4H-SiC, magnesium–oxygen defect pair (Mg_Si–O_C), 4H polytype, charge -1, spin 1/2, on the hexagonal site of C and the quasi-cubic site of Si, about Cs symmetry, nucleus: Si with 4 C at 1.89 to 1.90 Å, 2.7 Å from the atom with the most spin / PBEsol on HSE06 geometries (remark: the isotropic part lacks core polarization) / isotropic ²⁹Si hyperfine coupling a -38.3 MHz / axial ²⁹Si hyperfine coupling b (A∥ = a + 2b) -1.47 MHz